Q: What does r²SCAN+U give for MgFeSiO4 in Pnma?
A: The compression modulus is 137 GPa.

Task: estimate the DFT-r2SCAN result for rhombohedral In4Y2LaCa in R-3m.
Answer: V/N 28.1 Å3/atom

Task: estimate the r²SCAN+rVV10 result for orthorhombic PtBr2Cl2 in Cmmm.
Answer: formation energy relative to the convex hull 3 meV atom⁻¹, cohesive energy (E_coh) 2.82 eV atom⁻¹, volumetric mass density 5.85 g/cc and formation enthalpy with spin-orbit coupling -0.482 eV atom⁻¹

Q: What does DFT-r2SCAN give for trigonal In3Ti9C2 in P-3m1?
A: The titanium 3d occupation number per atom is 2.9, the occupied Ti 3d band center relative to the Fermi level is -1.77 eV, the indium 5s occupation number per atom is 1.2, the occupied In 5s band center relative to the Fermi level is -6.50 eV, the indium 5p occupation number per atom is 2.7 and the occupied In 5p band center relative to the Fermi level is -2.47 eV.

Task: estimate the DFT-r2SCAN result for Ca2Pt3O8 in C2/m.
Answer: compression modulus 131 GPa

Q: What does DFT-r2SCAN give for Y2Mg3Au2 in C2/m?
A: The DOS at the Fermi level is 0.49 per eV per atom.

Q: What does DFT-r2SCAN give for cubic In12PtY4 in Im-3m?
A: The mean Bader atomic volume of yttrium is 18.0 Å^3, the mean Bader atomic volume of platinum is 25.3 Å^3 and the mean Bader atomic volume of indium is 26.0 Å^3.

Q: What does r²SCAN+rVV10 give for tetragonal YbSrCs2As2 in P-4m2?
A: The mean Bader atomic volume of cesium is 42.9 Å^3, the mean Bader atomic volume of strontium is 20.8 Å^3, the mean Bader atomic volume of ytterbium is 21.5 Å^3 and the mean Bader atomic volume of arsenic is 49.9 Å^3.

Task: estimate the r²SCAN+rVV10 result for orthorhombic TaCs5O4Cl2 in Amm2.
Answer: cesium 5p occupation number per atom 5.9, normalized first moment of the occupied Cs 5p projected density of states about the VBM -6.90 eV, tantalum 5d occupation number per atom 2.6, normalized first moment of the occupied Ta 5d projected density of states about the VBM -2.05 eV, oxygen 2p occupation number per atom 5.0 and normalized first moment of the occupied O 2p projected density of states about the VBM -1.10 eV

Q: What does DFT-r2SCAN give for cubic tricopper silicide in Fm-3m?
A: The copper 3d occupation number per atom is 9.7, the occupied Cu 3d band center relative to the Fermi level is -3.84 eV, the silicon 3p occupation number per atom is 3.6 and the occupied Si 3p band center relative to the Fermi level is -4.66 eV.

Q: What does r²SCAN+U give for rhombohedral FeV3P6O24 in R3?
A: The V_zz(Fe) is 0.66 ×10²¹ V/m² and the Fe quadrupolar asymmetry parameter η_Q is 0.00.

Q: What does DFT-r2SCAN give for orthorhombic Ga4NiDy in Cmcm?
A: The interband contribution to ε_2 at 3 eV is 18 and the interband contribution to ε_2 at 5 eV is 8.0.

Task: estimate the DFT-r2SCAN result for tetragonal GaAg2SrS4 in I-42m.
Answer: C_abs/V of a small sphere in water (400–700 nm) 5.6 μm²/μm³ and C_abs/V of a small sphere in water (700–1350 nm) 9.1 μm²/μm³

Q: What does DFT-r2SCAN give for tetragonal V4TiZr in I-4m2?
A: The DOS at the Fermi level is 1.65 per eV per atom.

Task: estimate the r²SCAN+rVV10 result for cubic Bi3Sc4 in I-43d.
Answer: plasma energy ħω_p 1.15 eV, rms electron group velocity at E_F 1.99 ×10⁵ m/s, resistivity–mean free path product (ρλ) 78.4 ×10⁻¹⁶ Ω m² and spin polarization P of the electric current 100 %

Task: estimate the DFT-r2SCAN result for trigonal ZnPt2Sc3 in P-3m1.
Answer: shear modulus μ 36.4 GPa, Young's modulus 99.1 GPa, Poisson ratio 0.36, volumetric mass density 9.10 g/cc, bulk modulus 118 GPa and universal anisotropy index A^U 0.53